{"compound": "Ba8P3NBr4", "space_group": "R-3m", "method": "r2SCAN+rVV10", "Ba 5p orbital occupancy per atom": 6.0, "DOS-weighted average of E − E_VBM over occupied Ba 5p states [eV]": -12.83, "P 3p orbital occupancy per atom": 4.9, "DOS-weighted average of E − E_VBM over occupied P 3p states [eV]": -0.50, "N 2p orbital occupancy per atom": 4.8, "DOS-weighted average of E − E_VBM over occupied N 2p states [eV]": -0.21}
{"compound": "Na5NpSe6", "space_group": "C2/m", "method": "r2SCAN+rVV10", "calculated band gap [eV]": 0.00}
{"compound": "RbLaTe4 (rubidium lanthanum telluride)", "space_group": "P4/nbm", "method": "r2SCAN+rVV10", "mean atomic volume [Å3/atom]": 37.2}
{"compound": "La-Y-Pt compound LaYPt2", "space_group": "Amm2", "method": "DFT (r2SCAN)", "ρλ figure of merit along the worst transport axis [×10⁻¹⁶ Ω m²]": 20.9}
{"compound": "Ho2Pt", "space_group": "Pnma", "method": "DFT (r2SCAN)", "dNN(Ho–Pt) [Å]": 2.79}
{"compound": "TlCd(NO2)3", "space_group": "R3", "method": "r2SCAN+SOC", "valence-band spin splitting [meV]": 0.00, "SOC-induced conduction-band spin splitting [meV]": 170, "spin-splitting parameter α of the conduction band [eV Å]": 0.49}
{"compound": "Ca2PtGa3", "space_group": "Cm", "method": "DFT (r2SCAN)", "elastic stiffness constant C11 [GPa]": 97.6, "elastic stiffness constant C12 [GPa]": 46.0, "elastic stiffness constant C13 [GPa]": 44.3, "elastic stiffness constant C22 [GPa]": 135, "elastic stiffness constant C23 [GPa]": 47.0, "elastic stiffness constant C33 [GPa]": 104}
{"compound": "RaBe2N2 (radium beryllium nitride)", "space_group": "I4/mcm", "method": "DFT (r2SCAN)", "dNN(Be–N) [Å]": 1.65, "dNN(Ra–N) [Å]": 3.06}